First-principles data

r2SCAN predicts that Si_Ge in Fe₂Co₅Ge (Pbam, no. 55) (on 1 of 4 sublattice sites) has an electronic density of states near the Fermi level (within about 0.4 eV) of 0.614 states/eV per atom, a spin polarisation near the Fermi level of -47.42 %, a net μ_spin per cell of 54.72 Bohr magnetons and a maximum spin magnetic moment on a single atom of 3.039 Bohr magnetons.
r2SCAN gives Ta substituting for Nb in NbVSb4 (Cm) (1 in 6) an electronic density of states near the Fermi level (within about 0.4 eV) of 0.302 states/eV per atom.
r²SCAN+rVV10 gives Cd_In (next to 8 In and 4 Y) in YScIn₆ (P4/mmm, no. 123) (on 1 of 24 sublattice sites) an electronic density of states near the Fermi level (within about 0.4 eV) of 0.396 states/eV per atom.
r2SCAN predicts that a vanadium-on-W substitution in Nb₄W₂C₅ (C2, no. 5) (25% V doping) has an electronic density of states near the Fermi level (within about 0.4 eV) of 0.390 states/eV per atom.
BEEF-vdW gives Cu_Fe (8-fold site) in Fe₆SnSi (P4/mmm, no. 123) (on 1 of 24 sublattice sites) an electronic density of states near the Fermi level (within about 0.4 eV) of 0.822 states/eV per atom, a spin polarisation near the Fermi level of -27.97 %, a net μ_spin per cell of 42.84 Bohr magnetons and a maximum spin magnetic moment on a single atom of 2.623 Bohr magnetons.
MN12-SX predicts that rhombohedral Sb has an electronic density of states near the Fermi level (within about 0.4 eV) of 0.099 states/eV per atom.
PBEsol gives MgSc₆Sn (P6̄m2, no. 187) an electronic density of states near the Fermi level (within about 0.4 eV) of 1.413 states/eV per atom, a VRH shear modulus G of 37.58 GPa, a Young's modulus E in the Hill approximation of 93.75 GPa, a C11 of 107.9 GPa, a C12 of 42.89 GPa and a C13 of 34.91 GPa.
PBEsol gives Nb₂W₂CN₃ (P3m1, no. 156) an electronic density of states near the Fermi level (within about 0.4 eV) of 0.268 states/eV per atom, a VRH shear modulus G of 229.2 GPa, a Young's modulus E in the Hill approximation of 569.8 GPa, a C11 of 661.3 GPa, a C12 of 195.6 GPa and a C13 of 207.3 GPa.
HSE06 predicts that F_C (site 2 of 2) in Ti₄C₃S (P6₃/mmc, no. 194) (5.56% F doping) has an electronic density of states near the Fermi level (within about 0.4 eV) of 0.252 states/eV per atom.
HSE06 gives Sb_Ge in SrLaAuGe (F4̄3m, no. 216) (on 1 of 8 sublattice sites) an electronic density of states near the Fermi level (within about 0.4 eV) of 0.378 states/eV per atom.
MS-PBEl gives neutral V_Ga in PtPdAgGa (P4mm, no. 99) (calculated in a cell of 32 atoms) an electronic density of states near the Fermi level (within about 0.4 eV) of 0.278 states/eV per atom.
r2SCAN predicts that Ag substituting for Ta in TaIrSi (Pnma) (6.25% Ag) has an electronic density of states near the Fermi level (within about 0.4 eV) of 0.332 states/eV per atom.
HSE06 gives Cu substituting for Pt (10-fold site) in MoPt2Si3 (Pmc21) (1 in 8) an electronic density of states near the Fermi level (within about 0.4 eV) of 0.202 states/eV per atom.
WC predicts that Nb₄AlC₃ MAX phase has an electronic density of states near the Fermi level (within about 0.4 eV) of 0.314 states/eV per atom.
BEEF-vdW predicts that an ultrathin sheet of Cu₂VS₄ has an electronic density of states near the Fermi level (within about 0.4 eV) of 0.622 states/eV per atom, a spin polarisation near the Fermi level of -19.15 % and a maximum spin magnetic moment on a single atom of 0.148 Bohr magnetons.
rev-vdW-DF2 predicts that HfTaSnSe₆ (P3m1, no. 156) has an electronic density of states near the Fermi level (within about 0.4 eV) of 0.274 states/eV per atom.